Task: estimate the r2SCAN meta-GGA result for SrSn₂F₁₁ [Cmmm, orthorhombic].
Answer: magnetization M 0.1 μB/atom

Task: estimate the r2SCAN+U result for Ac₂MnInO₆ [C2/m, monoclinic].
Answer: magnetization M 0.4 μB/atom